First-principles data

At the HSE06-D3(BJ)//r²SCAN+rVV10 with a CCSD(T) cluster correction level, the reaction SiHCl3(g) + H* → SiHCl2* + HCl(g) (exchange with a surface group; the two bonds swap partners) at a surface Si atom on H-covered Si(111) (1.15 nm² cell) (remark: not checked against measurements) shows a transition-state energy above the adsorbed reactants of 2.49 eV, a transition-state energy relative to the separated reactants of 2.16 eV, an Ea,rev (from adsorbed products) of 1.87 eV and an overall Ea (max. rise from any state to a later state, incl. desorption) of 2.49 eV.

At the HSE06 ΔSCF on r²SCAN geometries level, the metal atom (of those within 4 Å) whose 1s level changes most at interstitial H (charge +1) in amorphous indium gallium zinc oxide with an atomic ratio of In:Ga:Zn = 1:3:2 (remark: not checked against measurements; a learned potential made the glass; without the cell's charged background, about 0.2 eV higher per unit of positive charge) shows an avg. ΔBE(Ga 2p) (8 Ga sites, vs. mean Ga BE of the defect-free film) of 0.39 eV, a ΔEB(Ga 2p) relative to the Ga average in the defect-free film (minimum of 8 Ga sites) of -0.02 eV, a Ga 2p chemical shift with respect to the average Ga 2p binding energy in the defect-free film, highest of 8 sites where that atom is gallium of 0.77 eV, an avg. ΔBE(Zn 2p) (10 Zn sites, vs. mean Zn BE of the defect-free film) of 0.44 eV, a ΔEB(Zn 2p) relative to the Zn average in the defect-free film (minimum of 10 Zn sites) of -0.04 eV and a Zn 2p chemical shift with respect to the average Zn 2p binding energy in the defect-free film, highest of 10 sites where that atom is zinc of 0.93 eV.

At the rev-vdW-DF2 level, the reaction hfac* → CHC(CF3)O* + CF3CO* on Ir(111) (hfac: hexafluoroacetylacetonate) (remark: not checked against measurements) shows an energy change of the surface reaction, each species adsorbed on its own of -0.39 eV.

According to rev-vdW-DF2//r²SCAN+rVV10, Mo(C6H6)2 adsorbed on a full inhibitor layer of (dimethylamino)trimethylsilane (bound by SiMe3(NMe2) + H* → SiC3H9* + C2H7N; 2.8 per nm²) on a-SiO₂ with a surface OH coverage of 4.1 per nm² (simulation cell cross-section 1.45 nm²) (remark: not checked against measurements; a structure isn't fully relaxed; one patch of a glass that a learned potential made; the slab has a lower form) has a molecular E_ads, negative for exothermic adsorption of -0.52 eV.

At the harmonic transition-state theory on rev-vdW-DF2 level, Ti(CH₃CH(CH₃)O)(NH₃)* → Ti(NH₃)* + CH₃CH(CH₃)O* on the N/Ti-terminated TiN(100) surface (remark: this method missed its lab check on barriers; a lower minimum than the products' lies just after the saddle) shows a log₁₀(k_−1/s⁻¹), reverse step, per site with θ = 1 for each reacting adsorbate, T = 300 °C of 13.1.

At the r²SCAN+rVV10 level, the reaction Al-N + NH3 → Al-NH2 + H-N of one molecule with one Al-N bond in non-crystalline AlN (one typical reaction site, bond length 1.9 Å, first shell of the attacked Al: 4 N, of the leaving N: 4 Al at 112°, 116° and 121° to the bond) (remark: a learned potential made the glass; the attacked bond doesn't fully break) shows a calculated supercell bandgap at the Γ point in the transition state of 2.91 eV and a calculated zone-center band gap of the reacted supercell of 3.07 eV.

At the r2SCAN meta-GGA level, t-phase HfO₂ (space group P42/nmc) with 3.12 cation% Te (zero pressure, one Hf₃₁TeO₆₄ SQS) (remark: the same calculation in r2SCAN+rVV10 missed its lab check; the tetragonal cell is distorted, and is tetragonal only on average; the cell is held, and may deform if free; linear only in small fields; functionals disagree widely) shows an average clamped static dielectric constant of 36.5, a smallest principal component of the clamped static dielectric tensor of 20.9, a median principal value of the static relative permittivity tensor, constant strain of 37.3 and a largest principal static dielectric constant at fixed strain of 51.3.

At the scalar-relativistic MP2 level, the lithium–palladium neutral-atom pair in isolation (lowest-lying state found, central collision (b = 0), energy in the centre-of-mass frame) (remark: not checked against measurements) shows a r_min at 1 eV of 1.530 angstrom, a r_min at 3 eV of 1.385 angstrom, a r_min at 10 eV of 1.160 angstrom, a r_min at 30 eV of 0.946 angstrom, a r_min at 100 eV of 0.704 angstrom and a r_min at 300 eV of 0.500 angstrom.